{"formula": "InGaZnO4", "sg": "P2/m", "case": "vacancy-Sn pair (V(Zn)–Sn(In)), Ga and Zn ordered in rows, charge 0, spin 1/2, on the In site with 6 O at a mean 2.19 Å, about C1 symmetry, nucleus: Ga with 5 O at 1.86 to 2.17 Å, 1.89 Å from the atom with the most spin", "xc": "DD-PBE0 on HSE06 geometries", "remark": "this charge is never the stable one; the isotropic part lacks core polarization", "A_iso(⁶⁹Ga) [MHz]": -98.4, "anisotropic part (A∥ − a_iso)/2 of the ⁶⁹Ga hyperfine interaction [MHz]": -1.02}
{"formula": "monoclinic Ga2O3", "case": "vacancy-N pair (V(O)–N(O)), charge 0, spin 1/2, on the O site with 3 Ga at a mean 1.91 Å and the O site with 4 Ga at a mean 2.01 Å, about Cs symmetry, nucleus: Ga with 3 O at 1.85 to 1.88 Å, with the most spin", "xc": "DD-PBE0 on HSE06 geometries", "remark": "this charge is never the stable one; the isotropic part lacks core polarization", "A_iso(⁶⁹Ga) [MHz]": 2607, "anisotropic part (A∥ − a_iso)/2 of the ⁶⁹Ga hyperfine interaction [MHz]": 81.4}
{"formula": "wurtzite GaN", "sg": "P63mc", "case": "Cu on Ga's site, charge +1, spin 3/2, about C3v symmetry, nucleus: Ga with 4 N at 1.93 to 1.97 Å, 3.2 Å from the atom with the most spin, mean of 9 alike", "xc": "PBEsol on HSE06 geometries", "remark": "the isotropic part lacks core polarization", "A_iso(⁶⁹Ga) [MHz]": -14.4, "anisotropic part (A∥ − a_iso)/2 of the ⁶⁹Ga hyperfine interaction [MHz]": 1.38}
{"formula": "GaAs", "case": "C in an interstitial position (C(i)), charge 0, spin 1, about Cs symmetry, nucleus: Ga with 4 As at 2.41 to 2.44 Å, 3.52 Å from the atom with the most spin, mean of 2 alike", "xc": "DD-PBE0 on HSE06 geometries", "remark": "the isotropic part lacks core polarization", "A_iso(⁶⁹Ga) [MHz]": 67.4, "anisotropic part (A∥ − a_iso)/2 of the ⁶⁹Ga hyperfine interaction [MHz]": 6.24}